Computed values

1. Nb5B6 (Cmmm), in the setting with a < b: HSE06 (remark: not checked against measurements) combined area of the spin-up and spin-down Fermi surfaces 23.7 Å⁻², average Fermi velocity 7.39 ×10⁵ m/s, density of states at the Fermi level 0.230 states/(eV atom)